Q: What does rev-vdW-DF2 give for CH₃O(ads) on Ru(101̄5) at a preadsorbed p-cymene coverage of 0.6 nm⁻² (1.69 nm² cell, cymene: p-cymene) (remark: this method missed its lab check on clean surfaces; the search may have missed a lower arrangement of the layer)?
A: The ΔEf (vs. CH₄(g), H₂O(g), H₂(g)) is -0.06 eV.

Task: estimate the optB88-vdW//rev-vdW-DF2 result for SiH2SiH2 adsorbed on Si-terminated Mo3Si(110) precovered with 5.9 O per nm² (1.35 nm² cell) (remark: the same calculation in rev-vdW-DF2 missed its lab check on clean surfaces; an adsorbate has partly split).
Answer: E_f (vs. SiH₄(g), H₂(g)) -1.23 eV and ΔΔE_ads vs. clean surface (positive = weaker binding) 0.27 eV

Q: What does RPBE//rev-vdW-DF2 give for CH3CH(CH2)CH3 adsorbed on Al/Cu-terminated η2-CuAl(001) (axes b < c < a) (remark: the same calculation in rev-vdW-DF2 missed its lab check)?
A: The E_f (vs. CH₄(g), H₂(g)) is 2.86 eV.

Task: estimate the HSE06 result for Ga_Al near the Al₂O₃/Al₀.₂₅Ga₀.₇₅N(0001) interface (4.8 Å into the amorphous Al2O3 from interface 2, the N face, (000-1), of Al0.25Ga0.75N against Al2O3, at a site bonded to 5 O, Fermi level at the VBM of Al0.25Ga0.75N, against α-Ga and fcc Al) (remark: one site in one model; a hybrid's energy for a metal is a doubtful reference; not checked against measurements).
Answer: formation energy of the defect with charge q = 0 3.16 eV

Task: estimate the optB88-vdW//rev-vdW-DF2 result for CH3CH(CH3)NC(C)NCH(CH3)CH3 adsorbed on Co/Si-terminated CoSi2(110) (remark: the same calculation in rev-vdW-DF2 missed its lab check).
Answer: ΔEf (vs. CH₄(g), NH₃(g), H₂(g)) 5.97 eV

Task: estimate the HSE06 result for one added water molecule (whole or as two hydroxyls) in amorphous In-Zn oxide (In:Zn = 2:1) (mean over sites beside voids, Fermi level at the conduction band minimum, against water vapour) (remark: a learned potential made the glass; not checked against measurements, and a related check on crystals missed; without dispersion).
Answer: energy of formation, q = 0, as two hydroxyl groups -1.15 eV and formation enthalpy, charge 0, molecule intact -0.51 eV

Task: estimate the r2SCAN+rVV10//rev-vdW-DF2 result for the CHCCHCC/CoAl(110) adsorption system (Al/Co-terminated, 14.3 Al/nm² preadsorbed) (lateral cell area: 0.91 nm²) (remark: the same calculation in rev-vdW-DF2 missed its lab check on clean surfaces; the surface itself rearranges; the slab's lower magnetic state isn't used).
Answer: E_f (vs. CH₄(g), H₂(g)) 8.10 eV and ΔΔE_ads vs. clean surface (positive = weaker binding) 1.66 eV

Q: What does HSE06 give for the F dopant at the O site of amorphous Ga-Zn-O with cation ratio Ga:Zn = 1:2 (site average, EF at the conduction-band edge, referenced to ½F₂ and ½O₂) (remark: a learned potential made the glass; not checked against measurements)?
A: The formation energy at charge +1 is -0.47 eV.